Computed values

Compound; Symmetry; Functional; Result
K3TiF8; Cmcm; DFT-r2SCAN; formation energy from the elements -3.14 eV per atom
LaMgSn6; P4/mmm; DFT-r2SCAN; "ε_2^inter(3 eV) 12; ε_2^inter(5 eV) 4.3"
Fe4CoRh3; P4/mmm, no. 123; DFT-r2SCAN; "worst-axis ρ_0λ 12.7 ×10⁻¹⁶ Ω m²; spin polarisation of the current 61 %"
needle-like strontium hafnium selenide; -; r²SCAN+rVV10; "minimum hafnium–selenium bond distance d_min 2.56 angstrom; minimum strontium–selenium bond distance d_min 3.17 angstrom"
Pu2Rh3As; R-3m; DFT-r2SCAN; calculated band gap E_g 0.00 eV
NbAl; Cmmm; DFT-r2SCAN; "reflectivity at 450 nm 45 %; reflectivity at 550 nm 52 %; reflectivity at 633 nm 57 %; reflectivity at 650 nm 57 %"
RbBaSiO3(OH); P21, no. 4; DFT-r2SCAN; "Si 3p PDOS per atom integrated over occupied states 1.0; silicon 3p band centre (filled states only, valence band top at zero) -3.39 eV; O 2p PDOS per atom integrated over occupied states 5.3; oxygen 2p band centre (filled states only, valence band top at zero) -2.01 eV"
C7H3O2N2Cl; P-1, no. 2; r²SCAN+rVV10; formation energy from the elements 0.03 eV per atom
ZnMn5S8; F-43m, no. 216; DFT-HSE06; calculated band gap E_g 0.00 eV
Rb2IrAgH6; P-3m1; DFT-r2SCAN; "principal EFG component V_zz at the H site 1.16 ×10²¹ V/m²; electric field gradient asymmetry η at the hydrogen nucleus 0.04; H quadrupolar coupling constant C_Q (absolute value) 0.080 MHz; highest ν_NQR(H) 0.061 MHz"
Ca3Pd2Si4; C2/m, no. 12; DFT-r2SCAN; "plasma energy 3.62 eV; v_F,rms 4.62 ×10⁵ m/s; product of resistivity and mean free path 19.3 ×10⁻¹⁶ Ω m²; smallest principal plasma frequency 1.80 eV; ω_p,max 4.95 eV; ρ_0λ along the best axis 10.9 ×10⁻¹⁶ Ω m²"
Pd8In2As; P4/mmm; DFT-r2SCAN; "plasma energy 3.91 eV; v_F,rms 6.09 ×10⁵ m/s; product of resistivity and mean free path 21.5 ×10⁻¹⁶ Ω m²; smallest principal plasma frequency 3.41 eV; ω_p,max 4.13 eV; ρ_0λ along the best axis 19.6 ×10⁻¹⁶ Ω m²"